First-principles data

r2SCAN meta-GGA predicts that MgCd2HgSSe3 (Pm) has an E_form of -0.81 eV atom⁻¹.
DFT-LDA predicts that SrCaPCl (P3m1) has an E_form of -1.77 eV atom⁻¹.
r2SCAN+SOC predicts that CdSi (Cmcm) has an E_form of 0.28 eV atom⁻¹.
PET-MAD-S 1.6 (machine-learned potential) gives Hf2Nb4CN5 (P3m1) an E_form of -1.32 eV atom⁻¹.
SG4 gives Cd3Hg3Se5Te (P3m1) an E_form of -0.33 eV atom⁻¹.
WC predicts that Mg2Y2Cu2As3P (Cm) (remark: doubtful: it includes the strain energy of another functional's geometry) has an E_form of -0.86 eV atom⁻¹.
r2SCAN meta-GGA predicts that Er2Ni2Al (Immm) has an E_form of -0.58 eV atom⁻¹.
r2SCAN meta-GGA gives ordered Ta0.5Nb0.5As (Imm2) an E_form of -0.72 eV atom⁻¹.
r2SCAN meta-GGA predicts that ordered PdTe0.25Se1.75 (P3m1) has an E_form of -0.31 eV atom⁻¹.
HSE06 hybrid DFT gives Ga3AlSb3As (Cm) an E_form of -0.30 eV atom⁻¹.
MACE-MPA-0 (machine-learned potential) gives Ti3Ru4Cu (Pmmm) an E_form of -0.52 eV atom⁻¹.
optPBE-vdW gives Ir2B (P63/mmc) an E_form of -0.12 eV atom⁻¹.
TM predicts that ordered SrBr0.75Cl1.25 (Pm) has an E_form of -2.53 eV atom⁻¹.
r2SCAN meta-GGA predicts that Ta3Nb4 (I4/mmm) has an E_form of 0.00 eV atom⁻¹.
DFT-LDA gives Ca2MgNAs (P4/mmm) an E_form of -1.16 eV atom⁻¹.
DFT (PBEsol) gives ordered Ta0.2Nb0.8N (P-6m2) an E_form of -1.33 eV atom⁻¹.
MS0 gives Fr4AgBr3 (Cmmm) an E_form of -1.40 eV atom⁻¹.
RPA@r2SCAN gives ZnCP2 (R-3m) an E_form of 0.59 eV atom⁻¹.
r2SCAN meta-GGA gives CrIr5 (Cmmm) an E_form of -0.15 eV atom⁻¹.
r2SCAN+rVV10 gives ordered Mg0.5Hg0.5S (P3m1) (remark: doubtful: it includes the strain energy of another functional's geometry) an E_form of -0.95 eV atom⁻¹.
DFT-LDA predicts that SrMgGe (Pnma) has an E_form of -0.60 eV atom⁻¹.
DFT (PBEsol) predicts that V2MnIr2Ru (I4mm) has an E_form of -0.20 eV atom⁻¹.
r2SCAN+SOC gives K2SnH6 (Fm-3m) an E_form of -0.05 eV atom⁻¹.
HSE06 hybrid DFT gives ordered Ga0.875Al0.125 (Fm-3m) (remark: doubtful: it includes the strain energy of another functional's geometry) an E_form of 0.07 eV atom⁻¹.